Calculated properties

* gas-phase unimolecular decomposition of the SiH(OH)2 cation to the SiH(OH) cation and neutral OH: ωB97M-V//ωB97X-D3(BJ) (remark: not checked against measurements) D(0 K) 5.79 eV
* the gas-phase dissociation Ta(NEt)H3⁻ → TaH3⁻ + NEt: ωB97M-V//ωB97X-D3(BJ) (remark: not checked against measurements) D(0 K) 6.35 eV
* the gas-phase dissociation Zr(SiH3)Cl3⁺ → ZrCl3⁺ + SiH3: ωB97M-V//ωB97X-D3(BJ) (remark: not checked against measurements) D(0 K) 1.27 eV
* anion dissociation (SBr2⁻ → SBr + Br⁻, gas phase): ωB97M-V//ωB97X-D3(BJ) (remark: not checked against measurements) D(0 K) 0.91 eV